According to r2SCAN+rVV10, t-phase ZrO2 (P42/nmc) with 6.25% Sc (cation-site basis) and 1.56% compensating O vacancies (O-site basis) (in-plane cell vectors of the polar phase's (111) plane scaled by +1% biaxial strain, own orientation of lowest energy, one special quasi-random Zr30Sc2O63 cell) (remark: this method missed its lab check) has a ΔE vs. polar Pca21 film of 11.6 meV per formula unit.
According to r2SCAN+rVV10, the reaction Hf(NMe2)4 → Hf(NMe2)3* + NMe2* (dissociative adsorption) on clean amorphous HfO2 surface (calculated in a cell of 1.19 square nanometers) (remark: one patch of a glass that a learned potential made; the saddle covers only a later part of the step; the saddle may be that of another motion) has a zero-point correction to the activation barrier (from the start of the path) of -0.02 eV and a ZPE correction to the TS energy (relative to separated reactants) of -0.02 eV.
At the DD-r2SCAN level, the hydrogen-tin pair (H(i)–Sn(Ge)) in α-germanium (spin-polarized, total moment 0 μB at charge state +1 and 1 μB at charge state 0, not the lowest-energy structure but a metastable one at charge state +1) (remark: one charge is never the lowest (negative U); the pair isn't bound at some charges; one charge would lose its carrier to a band; the carrier changes its orbital on the way; such barriers missed their lab check, and real ones can be far lower) shows an Eb,p (classical, CC diagram, q = 0 before capture) of 0.14 eV and an activation barrier for capture of a hole at charge 0, Marcus model of 0.16 eV.
According to r2SCAN, ScPt2In (Fm-3m) (r2SCAN structure) (remark: the lattice has imaginary phonons at 295 K in one or more functionals) has a ρ₀λ product (constant mean free path approximation) of 9.65 ×10⁻¹⁶ Ω m².
At the r2SCAN ΔSCF on HSE06 geometries level, an O atom (bonded to 3 Zn at 1.88 to 1.91 Å; 0.8 Å into the ZnO from the interface) in a stack of amorphous Al2O3 layer on the ZnO(11-20) substrate (remark: atoms' shifts narrowly missed their lab check; one small model of the interface) shows an oxygen 1s binding energy minus its average over the interior of the ZnO of -0.67 eV.
According to HSE06 on r2SCAN geometries, a Ga atom (neighbours O at 1.80, 1.86 and 1.92 Å; nearest metal Ga at 2.78 Å; 2.54 Å from the defect) with the most spin in its sphere at an O vacancy holding one H (charge 0; as H on metal; the missing O was bonded to 1 In, 1 Ga and 1 Zn; nearest metals In at 2.0 Å, Zn at 2.1 Å, Ga at 2.5 Å, Ga at 3.2 Å and Zn at 3.5 Å) in non-crystalline In–Ga–Zn oxide with [In]:[Ga]:[Zn] = 1:2:1 (remark: not checked against measurements; a learned potential made the glass; this method's Ga and In couplings were 30 to 70% too small in two measured radicals; the isotropic part lacks core polarization; this form is never the stable one in HSE06) has an A_iso(⁶⁹Ga) of 1327 MHz, a ⁶⁹Ga hyperfine tensor eigenvalue closest to zero of 1254 MHz, a principal value of A(⁶⁹Ga) with the second-largest magnitude of 1260 MHz and a largest-magnitude principal component of the gallium-69 hyperfine interaction of 1466 MHz.
According to r2SCAN+rVV10, the reaction [C2H3O2]* + HfCp(OMe)3 → OMe* + [C2H3O2]Hf(C5H5)(OMe)2 (HfCp(OMe)3 = (cyclopentadienyl)trimethoxohafnium) at a full inhibitor layer of acetic acid (bound by AcOH + OH* → C2H3O2* + H2O; 3.4 per nm²) on amorphous SiO2 with 4.1 OH per 100 Å² of surface (cell footprint 1.45 nm²) (remark: not checked against measurements; one patch of a glass that a learned potential made; the slab has a lower form) has an apparent barrier (transition state vs. separated reactants) of -0.10 eV, an energy barrier with respect to the adsorbed state of 0.77 eV, a ΔE_rxn (separated reactants → adsorbed products) of -1.39 eV and an E(separated products) − E(separated reactants) of -0.41 eV.
At the B2GP-PLYP-D3(BJ)//ωB97X-D3(BJ) level, the gas-phase dissociative ionization e⁻ + Hf(tBu)Cl3 → HfCl3⁺ + tBu + 2 e⁻ (remark: not checked against measurements) shows a thermochemical threshold at 0 K of 10.82 eV.